crystal; symmetry; theory; result
orthorhombic Ba7SbSe5; Cmcm; r²SCAN+rVV10; "Ba 5d PDOS at EF (states/eV/Ba atom) 0.18; Sb 5s PDOS at EF (states/eV/Sb atom) 0.005; Sb 5p PDOS at EF (states/eV/Sb atom) 0.054; Se 4p PDOS at EF (states/eV/Se atom) 0.012"
BaLaGe; P4/nmm; r²SCAN; "Ba 5d PDOS at EF (states/eV/Ba atom) 0.24; La 5d PDOS at EF (states/eV/La atom) 0.57; La 4f PDOS at EF (states/eV/La atom) 0.055; Ge 4s PDOS at EF (states/eV/Ge atom) 0.014; Ge 4p PDOS at EF (states/eV/Ge atom) 0.18"
monoclinic MgPdSn3; C2/m; r²SCAN; "Pd 4d PDOS at EF (states/eV/Pd atom) 0.13; Sn 5s PDOS at EF (states/eV/Sn atom) 0.073; Sn 5p PDOS at EF (states/eV/Sn atom) 0.33"
YPd6Cu; P4/mmm; r²SCAN; "Y 4d PDOS at EF (states/eV/Y atom) 0.30; Pd 4d PDOS at EF (states/eV/Pd atom) 0.94; Cu 3d PDOS at EF (states/eV/Cu atom) 0.25"
Ti2MnCo9; R3m; r²SCAN; "Ti 3d PDOS at EF (states/eV/Ti atom) 0.49; Mn 3d PDOS at EF (states/eV/Mn atom) 0.51; Co 3d PDOS at EF (states/eV/Co atom) 0.53"
tetragonal La5Ir2In; I4/mcm; r²SCAN; "La 5d PDOS at EF (states/eV/La atom) 0.97; La 4f PDOS at EF (states/eV/La atom) 0.10; Ir 5d PDOS at EF (states/eV/Ir atom) 0.23; In 5s PDOS at EF (states/eV/In atom) 0.029; In 5p PDOS at EF (states/eV/In atom) 0.73"
orthorhombic CrCoRh; Cmcm; r²SCAN; "Cr 3d PDOS at EF (states/eV/Cr atom) 0.65; Co 3d PDOS at EF (states/eV/Co atom) 1.04; Rh 4d PDOS at EF (states/eV/Rh atom) 0.52"
ScAg2; Cmcm; r²SCAN; "Sc 3d PDOS at EF (states/eV/Sc atom) 0.88; Ag 4d PDOS at EF (states/eV/Ag atom) 0.049"
monoclinic Y6CAs2; P21/c; r²SCAN; "Y 4d PDOS at EF (states/eV/Y atom) 0.52; C 2p PDOS at EF (states/eV/C atom) 0.10; As 4s PDOS at EF (states/eV/As atom) 0.006; As 4p PDOS at EF (states/eV/As atom) 0.051"
orthorhombic La2GeSi3; Pmm2; r²SCAN; "La 5d PDOS at EF (states/eV/La atom) 0.60; La 4f PDOS at EF (states/eV/La atom) 0.20; Ge 4s PDOS at EF (states/eV/Ge atom) 0.099; Ge 4p PDOS at EF (states/eV/Ge atom) 0.33; Si 3p PDOS at EF (states/eV/Si atom) 0.33"
tetragonal TiRh5As; P4/mmm; r²SCAN; "Ti 3d PDOS at EF (states/eV/Ti atom) 0.33; Rh 4d PDOS at EF (states/eV/Rh atom) 0.60; As 4s PDOS at EF (states/eV/As atom) 0.053; As 4p PDOS at EF (states/eV/As atom) 0.16"
tetragonal Ta5MnFe4; P4/mmm; r²SCAN; "Ta 5d PDOS at EF (states/eV/Ta atom) 0.54; Mn 3d PDOS at EF (states/eV/Mn atom) 0.32; Fe 3d PDOS at EF (states/eV/Fe atom) 0.47"